Computed values

With HISS, we obtain for the point defect C_Al in corundum (Al2O3) (total magnetization (μB): 1 for q = 0, 0 for q = -1) (remark: it has rearranged away from the named sites; this method missed its lab check) an acceptor ionization energy (0/-) of 5.78 eV and an acceptor level (0/-) below Ec of 3.66 eV.
With hybrid DFT (HSE06), we obtain for the point defect Ge_Cd in CdTe (most stable geometry for each charge state) (remark: not checked against measurements) a double donor level (2+/+) above Ev of 0.52 eV, a pressure derivative of the (+2/+1) level position above the valence-band maximum of -13 meV/GPa and a pressure derivative of the (+2/+1) level depth below the conduction-band minimum of 99 meV/GPa.
Calculations on N on O's site in hexagonal La2O3 in P-3m1 (net spin 0 μB at charge +1 and 1 μB at charge 0, in a metastable form at charge 0) with HISS (remark: one charge is never the lowest (negative U); this method missed its lab check) yield a donor level (+/0) above Ev of 4.91 eV and a donor ionization energy (+/0) of 0.98 eV.
Calculations on Hf on In's site next to interstitial F in InGaZnO4 in P2/m (with its cations ordered, on the In site with 6 O neighbours at a mean 2.19 Å, net spin 0 μB at charge +2 and 1 μB at charge +1) with DD-r2SCAN (remark: the same atoms are lower as another defect) yield a double donor level (2+/+) above Ev of 0.59 eV and a double donor level (2+/+) below Ec of 3.49 eV.
With DFT (r2SCAN), we obtain for Mg on Ge's site in α-quartz GeO2 in P3121 (net spin 0 μB at charge 0 and 1 μB at charge -1, in a metastable form at charge -1) (remark: it has rearranged away from the named sites; this method missed its lab check) an acceptor ionization energy (0/-) of 4.21 eV and an acceptor level (0/-) below Ec of 0.01 eV.
With DD-r2SCAN, we obtain for Si_C–H_i in cubic diamond (C) (net magnetization 0 μB (q = +1), 1 μB (q = 0), metastable geometry for q = +1) (remark: the pair isn't bound at some charges) a donor level (+/0) above Ev of 1.91 eV and a donor ionization energy (+/0) of 3.68 eV.
With r2SCAN+rVV10 with HSE06 band edges + a polaron self-interaction correction, we obtain for the point defect Li_Zn in tetragonal MgZnSe2 in P-4m2, tetragonal (ordered alloy) (remark: the host's gap may be too narrow; this method missed its lab check) an acceptor ionization energy (0/-) of 0.53 eV and an acceptor level (0/-) below Ec of 2.41 eV.
Calculations on C_Si–Hf_Si in beta-Si3N4 (net magnetization 1 μB (q = +1), 0 μB (q = 0), metastable geometry for q = +1) with HISS (remark: this method missed its lab check) yield a donor level (+/0) above Ev of 0.66 eV and a donor ionization energy (+/0) of 5.96 eV.
With hybrid DFT (HSE06), we obtain for B on Ga's site next to Fe on Ga's site in wurtzite GaN in P63mc (net spin 5 μB at charge 0 and 4 μB at charge -1) an acceptor ionization energy (0/-) of 2.56 eV and an acceptor level (0/-) below Ec of 0.65 eV.
Calculations on the point defect Ti_Ga in luzonite Ga3AlAs4 in P-43m, cubic (ordered alloy) with hybrid DFT (HSE06) (remark: less sure for a partly filled d or f shell; this method missed its lab check) yield a donor level (+/0) above Ev of 0.35 eV, a donor ionization energy (+/0) of 1.32 eV, an acceptor ionization energy (0/-) of 1.32 eV and an acceptor level (0/-) below Ec of 0.35 eV.
Calculations on the Ni-adatom defect on free-standing monolayer GeS in the puckered phase with r2SCAN+rVV10 (remark: an unsure charge correction; such values missed their lab check) yield a double acceptor level (-/2-) above Ev of 1.98 eV, a double acceptor level (-/2-) below Ec of 0.00 eV and an absolute (-1/-2) transition level (vacuum level = 0) of -3.36 eV.
With HSE06 on r2SCAN geometries, we obtain for an added Co atom in a-GeSe (mean of per-cell minimum-energy sites) (remark: not checked against measurements; a learned potential made the glass; an electronic state is unsure) a triple donor level (3+/2+) above Ev of 0.09 eV, a transition level (2+/0) above Ev of 0.42 eV and an acceptor ionization energy (0/-) of 0.84 eV.
With DFT (r2SCAN), we obtain for the point defect C_Al in AlN (net magnetization 1 μB (q = -2), 0 μB (q = -3), metastable geometry for q = -2) (remark: one charge is never the lowest (negative U); this method missed its lab check) a triple acceptor level (2-/3-) above Ev of 4.10 eV and a triple acceptor level (2-/3-) below Ec of 0.81 eV.
With dielectric-dependent range-separated hybrid r2SCAN, we obtain for Pt_ad on free-standing monolayer PdSe2 (pentagonal) (remark: such values missed their lab check) a double acceptor level (-/2-) above Ev of 2.97 eV, a double acceptor level (-/2-) below Ec of -0.17 eV and an absolute (-1/-2) transition level (vacuum level = 0) of -3.33 eV.
With DFT (r2SCAN), we obtain for a single Y atom inserted into the a-Si:H network at 10 at.% H (mean of per-cell minimum-energy sites) (remark: not checked against measurements; a learned potential made the glass; charge or spin leaves the guest in some cells; inside a band) a triple donor level (3+/2+) above Ev of -0.12 eV.
Calculations on Ta on S's site in free-standing monolayer 2H-WS2 with dielectric-dependent range-separated hybrid r2SCAN (remark: a charge is only barely stable; such values missed their lab check) yield an acceptor ionization energy (0/-) of 2.83 eV, an acceptor level (0/-) below Ec of 0.10 eV and an absolute (0/-1) transition level (vacuum level = 0) of -3.60 eV.